Computed values

Substitutional Pd on the Ga site in ordered Ga0.5Al0.5Sb in P-4m2 (alloy with ordered site occupancies) was studied in r2SCAN+rVV10 (remark: this charge state isn't settled), where its nearest-neighbour Pd–Sb distance, charge state -1 equals 2.58 angstrom and its displacement of Pd from the lattice site in charge state -1 equals 0.01 angstrom.